{"compound": "BaO2", "space_group": "Cmce", "system": "neutral point defect V_O (site 2 of 2), 24-atom cell, O-rich", "method": "r²SCAN+D3(BJ)-ATM", "defect formation energy [eV]": 0.97}